DFT results

LiSiBO4 (R3)
functional: r2SCAN meta-GGA
calculated lowest direct bandgap: 7.10 eV

CrB-type zirconium monosilicide
functional: DFT (PBE)
net magnetization: 0.00 Bohr magnetons per atom

GaN: GaN with 2 C and 1 Si added, and 1 Ga and 1 N removed, in charge state +2, structure 1de842
functional: PBEsol
energy relative to the starting structure: -0.55 eV

Co2Si-type dinickel germanide, (100) surface plane, spin-unpolarized
functional: r2SCAN meta-GGA
vacuum work function: 4.80 eV

Cu2Re3Se6 (C2/c)
functional: HSE06 hybrid DFT
calculated lowest direct bandgap: 1.52 eV

K3Ir4Sn4 (I-43m), (211) surface
functional: r²SCAN+rVV10
surface formation energy: 1.00 J m⁻²

RhCuAs (P4/nmm)
functional: r2SCAN meta-GGA
formation energy from the elements: -0.17 eV atom⁻¹

Rh2VSn (Fm-3m)
functional: r2SCAN meta-GGA
formation energy from the elements: -0.44 eV atom⁻¹